| crystal | case | functional | remark | result |
|---|---|---|---|---|
| the aqueous cleavage of the Al-O bond of Al(OH)F(H2O)-OAl(OH)2(H2O) (a cluster model of Al2O3) by HF with H3O⁺ | 3 further explicit waters, etchant at 1 mol/L, its parts already together, a path on which the metal first binds the new group | ωB97M-V/SMD//B3LYP-D4 | this method missed its lab check; the change with temperature is unreliable; the metal has fewer neighbors than in many solids, so may react far more easily than its film; the metal may hold too few waters; ωB97M-V's barriers on metals are below measured ones; forms with a further bridge, which can be much lower, were left out | Gibbs free energy of activation ΔG‡ at 80 °C for the greatest climb from the reactants or any previously reached minimum 37.6 kJ/mol; log10 of the pseudo-first-order Eyring rate constant per bond in s⁻¹ at 80 °C and 1 mol/L preassociated etchant 7.3 |
| H₃O⁺-mediated Si–O bond hydrolysis in Si(OSiH₃)F₂–OSiH₃ (SiO₂ cluster model) in aqueous solution | 1 additional explicit water molecule(s), etchant 1 mol/L, associative pathway | ωB97M-V/SMD//B3LYP-D4 | this method missed its lab check; the change with temperature is unreliable; with so few waters the barrier may be far off | Gibbs free energy of activation ΔG‡ at 80 °C for the greatest climb from the reactants or any previously reached minimum 115.2 kJ/mol; lg(k/s⁻¹) per bond from Eyring theory at 80 °C and c(etchant) = 1 mol/L -4.2; Gibbs free energy of activation ΔG‡ at 160 °C for the greatest climb from the reactants or any previously reached minimum 129.2 kJ/mol; lg(k/s⁻¹) per bond from Eyring theory at 160 °C and c(etchant) = 1 mol/L -2.6 |
| aqueous cleavage of the Si-H bond of SiH2(NH2)-H (a cluster model of hydrogen-rich nitride or polysilazane) by HF | with 3 extra explicit water molecules and 1 M etchant, via an associative route | ωB97M-V/SMD//B3LYP-D4 | this method missed its lab check; the change with temperature is unreliable; probably overstates the barrier, as another protonated group would leave first | Gibbs free energy of activation ΔG‡ at 80 °C for the greatest climb from the reactants or any previously reached minimum 106.1 kJ/mol; lg(k/s⁻¹) per bond from Eyring theory at 80 °C and c(etchant) = 1 mol/L -2.8 |
| OH⁻-mediated scission of the Si–O bond of the SiGe cluster model SiH₂(GeH₃)-OH in water | with 3 extra explicit water molecules and 1 M etchant, via an associative route | ωB97M-V/SMD//B3LYP-D4 | this method missed its lab check; the change with temperature is unreliable | Gibbs free energy of activation ΔG‡ at 80 °C for the greatest climb from the reactants or any previously reached minimum 57.8 kJ/mol; lg(k/s⁻¹) per bond from Eyring theory at 80 °C and c(etchant) = 1 mol/L 4.3 |
| aqueous cleavage of the Ga-O bond of Ga(OH)2(H2O)-OSn(OH)3 (a cluster model of an oxide of In, Ga, Zn or Sn, such as IGZO or ITO) by water | +3 explicit H2O, pure H2O, hydrolysis | ωB97M-V/SMD//B3LYP-D4 | this method missed its lab check; the change with temperature is unreliable; the metal has fewer neighbors than in many solids, so may react far more easily than its film; the metal may hold too few waters; ωB97M-V's barriers on metals are below measured ones; forms with a further bridge, which can be much lower, were left out | Gibbs free energy of activation ΔG‡ at 80 °C for the greatest climb from the reactants or any previously reached minimum 33.2 kJ/mol; base-10 logarithm of the per-bond Eyring rate (s⁻¹) in neat water at 80 °C 8.0; Gibbs free energy of activation ΔG‡ at 160 °C for the greatest climb from the reactants or any previously reached minimum 33.0 kJ/mol; base-10 logarithm of the per-bond Eyring rate (s⁻¹) in neat water at 160 °C 9.0 |
| NH₂O⁻-induced Si–Si cleavage of SiH(OH)₂-SiH₃ in water (cluster model for Si) | with 3 extra explicit water molecules and 1 M etchant, via an associative route | ωB97M-V/SMD//B3LYP-D4 | this method missed its lab check; the change with temperature is unreliable | Gibbs free energy of activation ΔG‡ at 80 °C for the greatest climb from the reactants or any previously reached minimum 33.1 kJ/mol; lg(k/s⁻¹) per bond from Eyring theory at 80 °C and c(etchant) = 1 mol/L 8.0 |
| the aqueous oxidation of the Si-C bond of Si(OH)2F-CH2SiH3 (a cluster model of SiC or SiCO) by H2O2 with F⁻ | 3 further explicit waters, etchant at 1 mol/L, its parts already together, multistep oxidation | ωB97M-V/SMD//B3LYP-D4 | this method missed its lab check; the change with temperature is unreliable; probably too high, as this functional overestimates saddles with a long O-O bond | Gibbs free energy of activation ΔG‡ at 80 °C for the greatest climb from the reactants or any previously reached minimum 152.1 kJ/mol; log10 of the pseudo-first-order Eyring rate constant per bond in s⁻¹ at 80 °C and 1 mol/L preassociated etchant -9.6 |
| F⁻-induced cleavage of the Si-C bond of SiF₃-CF₃ in water (cluster model of an as-deposited or plasma-treated low-k film) | with 3 extra explicit water molecules and 1 M etchant, via an associative route | ωB97M-V/SMD//B3LYP-D4 | this method missed its lab check; the change with temperature is unreliable | Gibbs free energy of activation ΔG‡ at 80 °C for the greatest climb from the reactants or any previously reached minimum 117.0 kJ/mol; lg(k/s⁻¹) per bond from Eyring theory at 80 °C and c(etchant) = 1 mol/L -4.4 |
| H₂O₂/NH₃ oxidation of the Si-Si bond in SiH(OSiH₃)(SiH₃)-SiH₃, a cluster model of the native oxide on silicon, in water | stepwise oxidation mechanism, with 3 additional explicit waters, etchant as a preformed complex at 1 M | ωB97M-V/SMD//B3LYP-D4 | this method missed its lab check; the change with temperature is unreliable | Gibbs free energy of activation ΔG‡ at 80 °C for the greatest climb from the reactants or any previously reached minimum 59.5 kJ/mol; log10 of the pseudo-first-order Eyring rate constant per bond in s⁻¹ at 80 °C and 1 mol/L preassociated etchant 4.1 |
| NH₃-assisted Si(NH₂)F₂-N(SiH₃)₂ + H2O reaction (aqueous Si–N cleavage, silicon nitride cluster model) | with 3 extra explicit water molecules and 1 M etchant, via an associative route | ωB97M-V/SMD//B3LYP-D4 | this method missed its lab check; the change with temperature is unreliable; ωB97M-V's Si-N barriers are far below those from measured etch rates | Gibbs free energy of activation ΔG‡ at 80 °C for the greatest climb from the reactants or any previously reached minimum 44.6 kJ/mol; lg(k/s⁻¹) per bond from Eyring theory at 80 °C and c(etchant) = 1 mol/L 6.3 |
| Si–N bond cleavage in Si(NH₂)F₂-N(SiH₃)₂ (a silicon nitride cluster model) by OH⁻ with N(CH₃)₄⁺ in aqueous solution | associative mechanism, 3 additional explicit waters, preformed etchant complex at 1 mol/L | ωB97M-V/SMD//B3LYP-D4 | this method missed its lab check; the change with temperature is unreliable; ωB97M-V's Si-N barriers are far below those from measured etch rates | Gibbs free energy of activation ΔG‡ at 80 °C for the greatest climb from the reactants or any previously reached minimum 65.3 kJ/mol; log10 of the pseudo-first-order Eyring rate constant per bond in s⁻¹ at 80 °C and 1 mol/L preassociated etchant 3.2 |
| Si-Si oxidation in SiH₂F-SiH₃ (Si cluster model) by aqueous H₂O₂ + HCl | extra explicit H2O: 3, etchant: 1 M and preassociated, oxidation: single-step | ωB97M-V/SMD//B3LYP-D4 | this method missed its lab check; the change with temperature is unreliable | Gibbs free energy of activation ΔG‡ at 80 °C for the greatest climb from the reactants or any previously reached minimum 103.2 kJ/mol; log10 of the pseudo-first-order Eyring rate constant per bond in s⁻¹ at 80 °C and 1 mol/L preassociated etchant -2.4 |